[RhCl(PF3)2]2 + HCOOH thermal ALD of Rh on an Rh(211) substrate, doses: 10 Pa for 2 s then 100 Pa for 10 s, with 5 s purges / a mean-field microkinetic model on optB88-vdW//rev-vdW-DF2 (worse than guessing on published processes) (remark: this model missed its lab check; every site acts as a step edge in the model; unlimited, CVD-like growth from an endless supply of gas, with solid Rh2P favoured) / net GPC (Rh, 400 °C): 16 atoms/nm²
aqueous-phase [Au(NO3)(OH)]−, linear, singlet, ligand bound by 1 O; ligand, in any protonation state: nitrate / B3LYP-D4/C-PCM with no outer waters / r(Au–O_lig): 2.072 Å / gold–hydroxide bond length: 1.999 Å
aqueous [Hf(C7H4O3)(OH)2(H2O)3], capped trigonal prismatic, singlet, ligand bound by 1 carboxyl O and 1 phenolic O; ligand, in any protonation state: salicylate / ωB97M-V/SMD//B3LYP-D4 with 12 explicit outer waters / summed IAO partial charge of the outer waters: 0.12 e
amorphous In-Ga-Zn oxide (In:Ga:Zn = 3:2:1), O atom (bonded to 1 In, 2 Ga and 1 Zn; 3.33 Å from the defect) at interstitial H (charge +1; as a hydroxyl; nearest metals Ga at 2.4 Å, Zn at 2.5 Å, Ga at 2.8 Å, Zn at 2.9 Å and Ga at 3.1 Å) / HSE06 on r²SCAN geometries (remark: such values missed their lab check; a learned potential made the glass) / ¹⁷O quadrupole coupling C_Q (eQV_zz/h): -2.26 MHz
chlorine-passivated Si0.5Ge0.5(100)-2×1 surface with a single Cl bonded to every dimer atom, etch step (*Si)SiCl3 + *Ge-Cl → *Si-*Ge + SiCl4(g), where the two that stay were already bonded before the step (SiCl4 leaving, with a neighbour's Cl; once the site has reacted with 2 Cl2), at the Si initially coordinated to three Cl (2.05, 2.05, 2.06 Å) and one Si (2.46 Å), cleavage of its 2.46 Å bond, 1.22 nm² surface cell / r²SCAN+rVV10 (remark: includes the strain of a crowded layer; may include the relief of strain in an etched pit; one random arrangement of the alloy) / ΔZPE of reaction to the separated products: -0.04 eV
originally bare, Si–O–Si-bridged α-quartz SiO2(0001) to which HCl has been added at 3.5 per nm², recoil ejection of H from the surface, outermost H atom with 1 H-O bond to the surface, 5.906 eV recoil along the outward surface normal, 1.44 nm² cell, 0 K, single trajectory / r²SCAN molecular dynamics / ΔPE at 1.73 fs: 2.31 eV / ΔPE at 4.29 fs: 4.57 eV / ΔPE at 9.49 fs: 5.34 eV / ΔPE at 16.7 fs: 5.51 eV / ΔPE at 23.25 fs: 5.50 eV
intermediate of the gas-phase ligand exchange Sc(Me-amd)Cp2 + AlCl3 → Sc(Me-amd)CpCl + AlCpCl2, singlet, with both the old and the new bonds; Me-amd: N,N'-dimethylacetamidinate / ωB97X-D3(BJ) / aluminum–carbon distance for the bond that the reaction forms: 2.03 Å / Mayer bond order (MBO) of the Al–C bond created during the reaction: 0.98
near-interfacial V_O defect with one F atom added, a-La2O3 on a-SiO2, within non-crystalline La2O3, 1.8 Å from interface no. 1 / HSE (remark: one site in one model; a lower electronic state wasn't relaxed; not checked against measurements) / E_b(F) at E_F = E_C of a-La2O3 (vs. free F atom, E_b > 0 means bound): 7.52 eV
Nb(CH3)3Cl2* dissociation to Nb(CH3)3Cl* + Cl* on the (10-12) face of Si-terminated NbSi2 carrying 6.5 CH3 per nm², in-plane cell area 1.53 nm² / harmonic transition-state theory on rev-vdW-DF2 (remark: this method missed its lab check on clean surfaces' barriers; the barrier may be far too high, as the path may not begin at the reactant's lowest pose; the surface itself rearranges; the layer rearranges into a higher form than its reference, and a lower one may exist; may include a further rebuilding of the surface; no saddle was found on the path; may be too fast, as any rise to the separated fragments isn't counted) / log10 of the reactive sticking coefficient at 300 °C, neglecting site blocking by the layer: -19.5
fluorinated (-111) facet of m-HfO2 (θ_F = 18.3 nm⁻²), intact adsorbed MgCp2, 0.76 nm⁻² coverage / r²SCAN on r²SCAN+rVV10 geometries (remark: the surface is metastable, as it has a lower form; partly dissociated, with a bond stretched by over 18%; a bond of the surface opens) / adsorption-induced vacuum level shift ΔE_vac (relative to the surface without adsorbate): -1.33 eV
a-GaZnO (Ga:Zn = 1:2), Zn atom (bonded to 5 O; 3.54 Å from the defect) at interstitial H (charge -1; as H on metal; nearest metals Zn at 1.6 Å, Zn at 1.7 Å, Zn at 2.3 Å, Zn at 2.5 Å and Ga at 2.9 Å) / r²SCAN (remark: such values missed their lab check; a learned potential made the glass; usually not the lowest form at this charge) / ⁶⁷Zn quadrupolar coupling constant C_Q: -21.4 MHz / EFG asymmetry parameter η: 0.47
In-Ga-Zn oxide (amorphous, 10:1:1 metal atomic ratio), Ga atom (with a share of the trapped electrons; neighbours O at 1.89, 1.89 and 1.95 Å; nearest metal In at 2.88 Å; 1.5 Å from the defect) at an O vacancy (charge 0; the missing O was bonded to 3 In and 1 Ga; nearest metals Ga at 1.5 Å, In at 2.2 Å, In at 2.2 Å, In at 2.8 Å and In at 3.6 Å) / r²SCAN (remark: a learned potential made the glass; the structure isn't a minimum in HSE06; includes a lasting rearrangement of the glass) / sphere-projected s population difference for the same atom (defective minus defect-free): 0.13
cleavage of the Si–N bond of the Si(NH2)2-NH unit of cyclic Si(NH2)2NH(SiH2NH)3, a cluster model of Si3N4, by F⁻ in aqueous solution, 3 added explicit waters, c(etchant) = 1 mol/L, along the associative path / r²SCAN-D4/SMD//B3LYP-D4 (remark: this method missed its lab check) / relative Gibbs energy of TS3 (Si-N scission, 25 °C, separated reactants = 0): 74.8 kJ/mol / ΔG_PC relative to isolated reactants (T = 25 °C): -7.0 kJ/mol
orthorhombic (Pca2_1) ZrO2(001) ferroelectric capacitor with Ti-terminated TiN(111) electrodes at zero bias, 8 cation planes thick, rock-salt TiN strained to fit the film, abrupt single-domain model, polarization counted from cubic fluorite, with 1/2 O added and 1/2 H added for each outermost cation at its top interface, polarized away from the top interface, at the interface that the polarization points away from / r²SCAN+rVV10 (remark: not checked against measurements) / interfacial H–Ti contact density (H in the film, Ti in the electrode): 6.3 per nm² / minimum d(H–Ti) across the interface (film H, electrode Ti): 1.84 Å / mean interfacial bond length between film H and electrode Ti: 1.93 Å / interfacial O–Ti contact density (O in the film, Ti in the electrode): 30.0 per nm² / minimum d(O–Ti) across the interface (film O, electrode Ti): 1.92 Å / mean interfacial bond length between film O and electrode Ti: 2.16 Å
interfacial Co in the Ir(111)/Si3N4(0001) coincidence interface (beta polymorph of Si3N4), solute on an Ir site 3.3 Å from the interface, one per 1.60 nm², 25:3 cell match, 30° rotation, Si3N4 strain 3.2% and 3.2% / r²SCAN (remark: not checked against measurements; an idealized interface, with no sites tried inside the Si3N4) / solute segregation energy, referenced to a substitutional site in bulk Ir (negative values favour segregation): -0.15 eV
the reaction HCOOH* → CHOH* + O* on Ru(0001) precovered with 5.9 CH3 per nm², 1.02 nm² cell / RPBE//rev-vdW-DF2 (remark: any barrier to entering the layer is left out) / energy of the activated complex relative to the reactant in the gas phase: 1.22 eV
Cu2O (space group Pn-3m), Zn on Cu's site, charge -1, atom: Cu with 2 O at 1.89 Å and 1 Zn at 2.48 Å, 2.5 Å from the defect / r²SCAN ΔSCF (remark: such values missed their lab check, which had only other elements) / initial-state contribution to the Cu 2p core-level shift relative to the perfect crystal: -0.57 eV
OsAl (space group Pm-3m, cubic), freestanding nanowire (growth direction [100], diameter 1.17 nm), wire stoichiometry Al12Os12, 24 atoms in the 1D unit cell / RPBE on rescaled r²SCAN geometries (remark: not checked against measurements) / excess energy with respect to bulk at 0 K: 0.729 eV atom⁻¹ / energy relative to bulk, normalised to the nominal surface area (T = 0 K): 2.48 J m⁻²
monoclinic ZrO2, pair made of a scandium substitutional on zirconium and hydrogen at an interstitial site (Sc_Zr–H_i), charge -1, spin 1/2, about C1 symmetry, nucleus: O with 1 H at 0.98 Å, 1 Sc at 2.14 Å and 2 Zr at 2.22 to 2.24 Å, 2.22 Å from the atom with the most spin / r²SCAN on HSE06 geometries (remark: this charge is never the stable one) / quadrupolar coupling constant χ of oxygen-17: -6.38 MHz / spin-up minus spin-down electron count in the atom's Voronoi cell: 0.025 electrons
solid Pb(C12H20P)2 (C12H20P has SMILES CC(C)(C)c1ccc(C(C)(C)C)[p-]1), molecular crystal, P21/c, Z = 8 (primitive cell), ordered model of the disordered structure / rev-vdW-DF2 / mean Pb-P bond length: 2.927 Å / shortest non-bonded C...H distance between molecules: 2.56 Å / shortest intermolecular hydrogen–hydrogen contact distance: 2.02 Å / shortest non-bonded P...H distance between molecules: 2.97 Å
Si2H6(ads) → 2 SiH3(ads) on Mo(110) with 3.6 preadsorbed Br atoms per nm², in-plane cell area 1.12 nm² / harmonic transition-state theory on r²SCAN+rVV10//rev-vdW-DF2 (remark: the same calculation in rev-vdW-DF2 missed its lab check on clean surfaces' barriers; an adsorbed state may be short-lived; the barrier may be far too high, as the path may not begin at the reactant's lowest pose; only an estimate, as no saddle converged) / log10 of the reverse reaction rate per site in s⁻¹ at unit coverages and 300 °C: 4.0
bixbyite In2O3 (space group Ia-3), Ga on In's site next to interstitial F, charge 0, spin 1/2, on the In site with 6 O at a mean 2.18 Å, about C1 symmetry, nucleus: F with 2 In at 2.11 to 2.14 Å and 1 O at 2.34 Å, part of the defect, 2.34 Å from the atom with the most spin / PBEsol on HSE06 geometries (remark: in a test radical the isotropic part was over 25% off the all-electron value) / isotropic ¹⁹F hyperfine coupling constant: 43.6 MHz / ¹⁹F dipolar hyperfine coupling T (A∥ = A_iso + 2T): 136 MHz
additional N atom in a-Al60Ti40, one amorphous cell, energetically most favourable site, Ti 1.94 Å, Ti 1.98 Å, Ti 2.11 Å, Ti 2.12 Å, Ti 2.14 Å nearby / r²SCAN (remark: a learned potential made the glass) / approximate volume change per added N atom: 3.5 Å3 / change in supercell magnetic moment upon N insertion: -1.92 Bohr magnetons / maximum atomic displacement in the host (occurring for Ti): 0.31 Å
the gas-phase ligand exchange Sc(Me-amd)Cp2 + AlH3 → ScHCp2 + AlH2(Me-amd), Me-amd: N,N'-dimethylacetamidinate / PBE0-D3(BJ)//ωB97X-D3(BJ) (remark: not checked against measurements) / enthalpy of reaction at 298 K: -1.1 kJ/mol
free-standing rutile (P42/mnm) TiO2(110) slab with 6 cation layers, 2 × 1 lateral supercell, no passivation, Mg_Ti ×1 and V_O ×1 per 38 Å² cell, dopants in the outermost cation plane / r²SCAN on r²SCAN+rVV10 geometries (remark: the same calculation in r2SCAN+rVV10 missed its lab check) / E_seg relative to the middle of the film (negative means favorable): -0.381 eV per Mg
ferroelectric LiTaO3 (space group R3c), Ni on Ta's site / r²SCAN with HSE06 band edges (remark: less sure for a partly filled d or f shell; the host's gap is unsure; this method missed its lab check) / (+2/+1) double donor level above the valence band: 1.17 eV / (+2/+1) double donor level below the conduction band: 4.26 eV / (+1/-1) transition level above the valence band: 1.33 eV / (+1/-1) transition level below the conduction band: 4.11 eV
In-Ga-Zn oxide (amorphous, 1:2:1 metal atomic ratio), O atom (bonded to 2 In, 1 Ga and 1 Zn at 1.94 to 2.30 Å), quenched structure 8, no defects / r²SCAN (remark: such values missed their lab check; a learned potential made the glass) / ¹⁷O quadrupole coupling C_Q (eQV_zz/h): -1.78 MHz / EFG asymmetry parameter η: 0.84
orthorhombic (Pca2_1) Hf0.5Zr0.5O2(001) ferroelectric capacitor with Ta-terminated TaN(111) electrodes at zero bias, d = 8 cation planes, ordered cation sublattice, B1-phase TaN strained to be commensurate with the film, one domain, abrupt junctions, P referred to the cubic fluorite parent phase / r²SCAN+rVV10 (remark: this method missed its lab check; an electrode reconstructed; includes any change in the interface's bonding) / change in electron Schottky barrier height on polarization reversal (P away from minus toward the electrode): -0.83 eV / effective interfacial screening length: -0.058 Å
aqueous [Cr(C5H7O2)(OH)(H2O)3]⁺, octahedral, quartet, ligand bound by 2 carbonyl O; ligand, in any protonation state: acetylacetonate / ωB97M-V/SMD//B3LYP-D4 with 12 explicit outer waters / summed IAO partial charge of the outer waters: 0.22 e
HfSiO4 (space group I41/amd), N on O's site next to Ti on Hf's site, charge 0, spin 1/2, about Cs symmetry / PBEsol on HSE06 geometries / sum of Hf atomic spin populations: -0.01 electrons / sum of N atomic spin populations: 0.78 electrons / sum of O atomic spin populations: 0.22 electrons / sum of Si atomic spin populations: 0.01 electrons / sum of Ti atomic spin populations: -0.02 electrons
O_i in a-InGaZnO4, at a site where it rests at charge 0 as a peroxide ion, with O bonded to Ga at 2.04 Å, Zn at 2.16 Å, In at 2.27 Å, and O bonded to Ga at 2.06 Å, Ga at 2.15 Å, In at 2.42 Å, Fermi level at the conduction band minimum, against ½O2 / HSE06 (relaxed in HSE06) (remark: a learned potential made the glass; not checked against measurements, and a related check on crystals missed; one site in one model; a lower form of another sort isn't counted) / formation energy in charge state -1: 0.25 eV
a shorted capacitor of tetragonal (P4mm) PbTiO3 (001) between SrO-ended SrRuO3(001) electrodes, 17 cation planes thick, ending in TiO2, cubic perovskite SrRuO3 strained to fit the film, abrupt single-domain model, with Nb in place of all the outermost cations at its top interface, polarized away from the top interface, reached by spontaneous reversal from the opposite polarity / r²SCAN+rVV10 (remark: not checked against measurements; sensitive to the k-mesh; carriers spilled into the film in r2SCAN+rVV10, so barriers and fields reflect a pinned band edge, not the interface) / electric flux density at the center of the film: 81.0 μC/cm2